First-principles data

Crystal  Space group  System  Method  Remark  Result
hydroxylated alpha-phase Al2O3 (0001) with 15.3 × 10¹⁴ bridging OH groups per cm²  -  surface O atom (bonded to 2 Al, and to Zr of the adsorbate; level with the adsorbate-free surface's top heavy atom; one of 2 alike) beside the adsorbed product of the step O-H* + O-ZrCl3* → (O)2ZrCl2* + HCl (earlier: ZrCl4 binds at O-H and loses Cl as HCl), adsorbed at a surface density of 0.73 × 10¹⁴ per cm²  r²SCAN on r²SCAN+rVV10 geometries  the product may have lower forms  range (max − min) of O 1s shifts over like atoms in the initial-state approximation 0.34 eV
Al2O3 on the As-terminated (001) face of In0.5Ga0.5As  -  As atom (bonded to 2 Ga at 2.52 Å and 2 In at 2.58 to 2.66 Å; 3.0 Å from the defect's centre; 6.8 Å into the In0.5Ga0.5As from the interface) at interstitial H (charge +1; 9.0 Å into the In0.5Ga0.5As from the interface) in a stack  HSE06 ΔSCF  atoms' shifts narrowly missed their lab check; one small model of the interface; the alloy is an ordered stand-in  E_B(As 3d, with defect) − E_B(As 3d, same atom without defect) 0.35 eV
diamond-cubic Ge  Fd-3m  Ga on Ge's site next to N on Ge's site, at the measured lattice, charge -1, spin 1/2, about C3v symmetry  HSE06 hybrid DFT  the cell is far too small for this state; sensitive to the k-mesh  N↑ − N↓ summed over all Ga atoms 0.03 electrons; N↑ − N↓ summed over all Ge atoms 0.91 electrons; N↑ − N↓ summed over all N atoms 0.07 electrons
tetragonal ordered In0.5Al0.5P  P-4m2, tetragonal  Be substitutional on In  HSE06 + a hydrogenic model with r²SCAN's band mass  not checked against measurements  acceptor level (-1/0) above E_v 0.06 eV; acceptor level (-1/0) below E_c 2.21 eV
first-order saddle point for H diffusion into the ferromagnetic Ni(100) surface  -  1.8 H atoms per nm², between the lowest-energy surface and subsurface (depth ≤ 2.15 Å) sites  rev-vdW-DF2  -  z(H) − z(top atoms of clean surface) -1.03 Å; shortest H–Ni distance 1.54 Å; AIM atomic charge q_H -0.16 e; change in the slab's magnetic moment -0.8 μ_B
amorphous form of In2O3  -  O atom (neighbours In at 2.07 Å (which has 5 O), In at 2.19 Å (5 O), In at 2.24 Å (5 O), In at 2.46 Å (6 O); 2.88 Å from the defect) at an O vacancy holding one H (charge +1; as H on metal; the missing O was bonded to 4 In; nearest metals In at 2.2 Å, In at 2.3 Å, In at 2.3 Å, In at 2.6 Å and In at 3.9 Å)  LAK on r²SCAN geometries  such values missed their lab check; a learned potential made the glass  NQCC C_Q for ¹⁷O 2.02 MHz; quadrupolar asymmetry parameter η_Q 0.10
the aqueous cleavage of the Si-N bond of Si(NH2)F2-NHSiH3 (a cluster model of silicon nitride) by H3PO4 with H3O⁺  -  3 further explicit waters, etchant at 1 mol/L, its parts already together, associative path  LC-ωPBE-D3(BJ)/SMD//B3LYP-D4  this method missed its lab check; the change with temperature is unreliable; probably overstates the barrier, as another protonated group would leave first; ωB97M-V's Si-N barriers are far below those from measured etch rates  log10 of the pseudo-first-order Eyring rate constant per bond in s⁻¹ at 80 °C and 1 mol/L preassociated etchant 4.3; log10 of the pseudo-first-order Eyring rate constant per bond in s⁻¹ at 160 °C and 1 mol/L preassociated etchant 6.1
hydroxylated α-cristobalite SiO2(101) (single silanols, 4.9 OH/nm²)  -  band of the rock of CH3 bonded to N (mixed with the antisymmetric N-C stretch of CH3 bonded to N; the lower in wavenumber of 2 such; 10 modes per cell) at the reacting site after the step Al-O-H* + Hf(NMe2)4 → Al-O-Hf(NMe2)3* + HNMe2 (earlier: AlMe3 monomer binds at O-H and loses Me as CH4, then H2O replaces the grafted group's Me with OH, releasing CH4 (twice)), 1.6 nm² supercell  r²SCAN+rVV10  not checked against measurements; the product may have lower forms  infrared intensity I_⊥ (per cell, field perpendicular to the surface plane) 33 km/mol
gaseous Ge(Me-amd)2  -  name: bis(N,N'-dimethylacetamidinato)germanium  binary-encounter-Bethe (BEB) theory on Hartree-Fock orbitals with an ωB97M-V threshold  not checked against measurements  electron-impact ionisation rate coefficient for Maxwellian electrons at kT = 2 eV 1.6e-15 m³/s; electron-impact ionisation rate coefficient for Maxwellian electrons at kT = 3 eV 9.3e-15 m³/s; electron-impact ionisation rate coefficient for Maxwellian electrons at kT = 5 eV 4.9e-14 m³/s; electron-impact ionisation rate coefficient for Maxwellian electrons at kT = 10 eV 2.3e-13 m³/s
reaction Ir(C2H4)2(acac)* → Ir(C2H4)(acac)* + C2H4* on Ir(211) precovered with 5.5 H per nm²  -  1.82 nm² cell, acac: acetylacetonate  rev-vdW-DF2  this method missed its lab check on clean surfaces' barriers; DFT didn't follow the whole path  activation barrier relative to the adsorbed reactant 0.15 eV; saddle-point energy with respect to the gaseous reactant -1.86 eV
free-standing (100) slab of polar orthorhombic (Pca21) ZrO2 with 6 cation layers  -  polar axis along c, 1×2 cell, no passivation, 1 Zr replaced by Y with 1 interstitial H per 51 Å² cell, dopants in the first cation layer  PBEsol on r²SCAN+rVV10 geometries  not checked against measurements; the doped film is only metastable  solution energy, taking up bixbyite Y2O3 and H2O and giving off monoclinic ZrO2 -1.235 eV per Y; vacuum-level offset of the doped film minus that of the undoped film (dopant-side face relative to the opposite face) -1.10 eV
h-BN  P63/mmc  C on B's site next to a vacancy of B, at the measured lattice, charge 0, spin 1, about Cs symmetry, nucleus: B with 3 N at 1.40 to 1.45 Å, 1.4 Å from the atom with the most spin  DD-PBE0 on HSE06 geometries  not fully relaxed  isotropic hyperfine parameter a for ¹¹B -4.41 MHz; ¹¹B anisotropic hyperfine constant b (A∥ = a + 2b) 3.52 MHz; ¹¹B quadrupolar coupling constant C_Q 3.52 MHz; site spin magnetisation (Voronoi-cell integration) 0.006 electrons
argutite (germanium dioxide)  -  Ru substitutional on Ge, overall spin moment 3 μB when the defect charge is +1, 2 μB when it is 0  HISS  -  mass-weighted atomic displacement between the relaxed +1 and 0 charge states 1.02 amu^½ Å; maximum displacement of any atom between the q = +1 and q = 0 geometries 0.05 Å
amorphous indium gallium zinc oxide with an atomic ratio of In:Ga:Zn = 2:3:1  -  O atom (of a hydroxyl; neighbours Ga at 2.03 Å (which has 5 O), Ga at 2.05 Å (6 O), Ga at 2.28 Å (6 O); H at 0.978 Å; 0.98 Å from the defect) at interstitial H (charge +1; as a hydroxyl; nearest metals Ga at 2.4 Å, Ga at 2.5 Å, In at 2.7 Å, Ga at 2.9 Å and Ga at 3.0 Å)  HSE06 on r²SCAN geometries  such values missed their lab check; a learned potential made the glass; the sign means little, as η is near 1  NQCC C_Q for ¹⁷O -6.05 MHz; quadrupolar asymmetry parameter η_Q 0.93
amorphous indium gallium zinc oxide with an atomic ratio of In:Ga:Zn = 1:3:2  -  Zn atom (bonded to 4 O; 3.82 Å from the defect) at an O vacancy (charge 0; the missing O was bonded to 2 Ga and 2 Zn; nearest metals Zn at 1.5 Å, Ga at 1.5 Å, Zn at 2.3 Å, Ga at 2.3 Å and Ga at 3.5 Å)  HSE06 on r²SCAN geometries  such values missed their lab check; a learned potential made the glass  ⁶⁷Zn quadrupole coupling C_Q (eQV_zz/h) 39.2 MHz
m-Hf0.5Zr0.5O2 (-111) slab in vacuum (P21/c, 6 cation layers)  -  Hf and Zr in alternate planes, with 2 H2O taken up on each face, doped with 2 Gd for Hf and 1 O vacancy per 44 Å² cell, dopants in the second cation layer at the face with the higher vacuum level before doping  one-shot HSE06 on r²SCAN+rVV10 orbitals and geometries  the same calculation in r2SCAN+rVV10 missed its lab check  seg. energy w.r.t. mid-slab (favorable if negative) -0.253 eV per Gd
trigonal yttrium oxyfluoride  -  Zr substitutional on Y  DD-RSH-CAM  less sure for a partly filled d or f shell; an unsure finite-size correction; the carriers may be the host's own; a charge may not be stable; the host's gap may be too wide; this method missed its lab check  transition level (-5/-3) above E_v 8.09 eV; transition level (-5/-3) below E_c 0.44 eV
amorphous In-Ga-Zn oxide (In:Ga:Zn = 1:1:4)  -  O atom (neighbours Zn at 1.89 Å (which has 3 O), Zn at 1.99 Å (4 O), In at 2.22 Å (4 O), In at 2.35 Å (6 O); 2.11 Å from the defect) at an O vacancy with one H 3.6 Å away (charge 0; as H on metal; the missing O was bonded to 2 In and 2 Zn; the metals nearest to the vacant site are In at 1.9 Å, In at 2.2 Å, Zn at 2.3 Å, Zn at 2.5 Å and In at 3.5 Å)  LAK on r²SCAN geometries  not checked against measurements; a learned potential made the glass; it may ionize in a larger cell; this form is never the stable one in HSE06  ¹⁷O a_iso -44.4 MHz; smallest-magnitude principal value of the ¹⁷O hyperfine tensor -32.3 MHz; intermediate-magnitude principal value of the ¹⁷O hyperfine tensor -32.7 MHz; ¹⁷O hyperfine principal value (largest in magnitude) -68.1 MHz
amorphous indium gallium zinc oxide with an atomic ratio of In:Ga:Zn = 3:1:1  -  O atom (bonded to 4 In at 2.18 to 2.26 Å), pristine structure from quench run 7  HSE06 on r²SCAN geometries  such values missed their lab check; a learned potential made the glass; the sign means little, as η is near 1  NQCC C_Q for ¹⁷O 2.11 MHz
aqueous-phase H3PO4 attack cleaving the Ta–N linkage of the TaO(OH)2-NHTaO(OH)2 cluster representing an oxidized tantalum nitride surface  -  pathway with the entering group first bound to the metal, at 1 M etchant with 3 more explicit waters  ωB97M-V/SMD//B3LYP-D4  this method missed its lab check; no saddle was found, so a constrained structure stands in for it; includes the metal's uptake of water; the metal may hold too few waters; forms with a further bridge, which can be much lower, were left out  TS3 electronic energy (Ta-N bond breaks, vs. free reactants) -193.9 kJ mol⁻¹
bare m-HfO2(001) surface  -  ordered monolayer of the phosphonic acid C6H2F5O3P (R-PO(OH)2 → RPO3H* + H*, R = pentafluorophenyl, H* on a surface anion), 3.79 molecules/nm², 2 per cell  rev-vdW-DF2  this kind of calculation missed its lab check; protons moved, so the layer isn't quite the equation's product; includes a rearrangement of the surface  monolayer height, measured from the uncoated surface's highest atom to the molecules' highest atom with H omitted 6.6 Å
bare Mo(110)  -  surface Mo atom (bonded to 10 Mo, and to Ti and Br of the adsorbate; 0.1 Å below the adsorbate-free surface's top heavy atom; one of 2 alike) beside intact adsorbed TiBr4, coverage 0.89 per nm²  r²SCAN+rVV10  partly dissociated, with a bond stretched by over 18%; at best metastable, as a reacted form is lower  min. Mo-Mo bond distance 2.59 Å; Mo-Mo bond length (max) 3.21 Å; surface–adsorbate Mo–Ti bond length 2.51 Å; surface–adsorbate Mo–Br bond length 2.74 Å
RuAl  Pm-3m  interstitial I, I takes a site of Al and pushes that atom out, under 1 bar of I2, if no compound forms  RPBE on rescaled r²SCAN geometries  not checked against measurements; the lowest interstitial has a host atom off its site, which may take a high barrier to reach; the small cell strains the interstitial, raising its energy  log10 of the iodine solubility (atoms per host atom) at 100 °C -116.9; log10 of the iodine solubility (atoms per host atom) at 400 °C -66.7; log10 of the iodine solubility (atoms per host atom) at 800 °C -43.4
additional Cl atom in a-Ta50Si20N30  -  in one cell, at the highest saddle of the easiest endless path, with nearby atoms Ta 2.50, Si 2.54, Ta 2.54, N 2.56, Si 2.60, Ta 2.62, N 2.65 Å away  r2SCAN meta-GGA  a learned potential made the glass; no mode is imaginary here, as the unstable one also moves the host  ν_min of the three Cl modes (host fixed) 226 cm⁻¹; Cl vibrational frequency (host atoms fixed, middle of three modes) 243 cm⁻¹; wavenumber of the highest of three localised chlorine modes in a rigid host 306 cm⁻¹
initially bare Ag(111), after adsorbing 13.9 N per nm²  -  reaction NH3(g) → N(surface) + 3/2 H2(g), 0.86 nm² cell  r²SCAN+rVV10  this method missed its lab check; a rebuilt layer, which a real surface needn't reach; the slab may be too thin  avg. reaction energy, zero to current coverage 3.60 eV
cubic strontium titanate  Pm-3m, cubic  mode I cleavage on (111), cubic perovskite, stepped cleavage in a 5.52 × 9.57 Å surface cell  PBEsol on rescaled r²SCAN geometries  not checked against measurements; in r2SCAN the structure is unstable, or nearly so, even before it's strained; may depend on the slab's thickness  relaxed W_sep (two-surface total, lowest-energy r2SCAN geometry found) 2.62 J/m2
the reaction Pt(CH3)2(CO)* → Pt(CH3)(CO)* + CH3* on Pt(111)  -  -  RPBE//rev-vdW-DF2  this method puts whole depositions too far uphill  reaction energy E_rxn, non-interacting separate adsorbates -0.22 eV
the third transition state in the aqueous cleavage of the Si-O bond of SiF3-OSn(OH)3 (a cluster model of a silicate of Sn) by HF2⁻  -  3 further explicit waters, etchant at 1 mol/L, associative path; at this point: Si-O forms and H transfer  ωB97M-V/SMD//B3LYP-D4  -  WBI(Si–O_leaving) 0.60; IAO charge on the central Si atom 2.05 e; q_IAO(leaving O) -0.84 e; Si-O Wiberg bond order (forming bond) 0.06
O-vacancy defect near the interface between Al2SiO5 and GaN(0001)  -  depth 3.7 Å in a-Al2SiO5 from interface 2 (N-face GaN (000-1) against Al2SiO5), site coordinated by 1 Al and 1 Si  HSE06 hybrid DFT  one site in one model; includes a wider rearrangement of the stack; not converged with the cell's size; a lower structure may be missing; this method missed its lab check; includes rebonding  ΔQ between the relaxed geometries of charge states +2 and 0 18.2 amu^½ Å
polar orthorhombic (Pca21) Hf0.5Zr0.5O2 with Al on 6.25% of the cation sites and H on 3.12% of the anion sites  -  stress-free, one quasi-random Hf15Zr15Al2O62H2 cell, single domain, axis 1 the long one and 3 along the polarization as counted from fluorite  DFT-LDA  not checked against measurements  piezoelectric strain coefficient d33 -3.1 pm/V; piezoelectric strain coefficient d31 -1.1 pm/V; piezoelectric strain coefficient d32 -2.4 pm/V; piezoelectric strain coefficient d15 -2.3 pm/V; piezoelectric strain coefficient d24 9.5 pm/V; d33,f of a substrate-clamped film along the c axis -4.32 pm/V
BiSbTe3  P2/m  Ga on Bi's site, an ordered alloy  DD-RSH-CAM  -  shortest Ga–Te separation, defect charge 0 2.71 Å; Ga off-site displacement, q = 0 0.41 Å; shortest Ga–Te separation, defect charge -2 3.02 Å; Ga off-site displacement, q = -2 0.04 Å
amorphous ZrO2 film on amorphous Al2O3  -  O atom (bonded to 2 Zr at 1.94 to 1.96 Å with an angle of 164°; 2.5 Å from the defect's centre; 3.3 Å into the amorphous ZrO2 from the interface) at an O vacancy (charge +1; spin moment 1 μB; 5.7 Å into the amorphous ZrO2 from the interface) in a stack  HSE06 ΔSCF  atoms' shifts narrowly missed their lab check; one small model of the interface; the mean of any spin-split line  E_B(O 1s, with defect) − E_B(O 1s, same atom without defect) 0.31 eV